Formula; Symmetry; Theory; θ_D from elastic constants [K]
Na₂O₄Te; I4/mmm; DFT-PBEsol; 466.7